According to r2SCAN+rVV10 with independent particles and HSE06's gap, at 589 nm, SrICl (Pnma) (gap: HSE06, wavelength: 589, thickness: 500) has a sub-direct-gap refractive index n(589 nm) of 1.88 and a birefringence at 589 nm (if below the direct band gap) of 0.017.
At the r2SCAN+U with independent particles and HSE06's gap, at 589 nm level, spinel nickel germanate (gap: HSE06, wavelength: 589, thickness: 500) shows a sub-direct-gap refractive index n(589 nm) of 2.03 and a birefringence at 589 nm (if below the direct band gap) of 0.007.
According to r2SCAN+U with independent particles and HSE06's gap, at 589 nm, Mg3NiO4 (Pm-3m) (gap: HSE06, wavelength: 589, thickness: 500) has a sub-direct-gap refractive index n(589 nm) of 1.85 and a birefringence at 589 nm (if below the direct band gap) of 0.000.
At the r2SCAN with independent particles and HSE06's gap, at 589 nm level, Na3BiO4 (P2/c) (gap: HSE06, wavelength: 589, thickness: 500) shows a sub-direct-gap refractive index n(589 nm) of 2.01 and a birefringence at 589 nm (if below the direct band gap) of 0.102.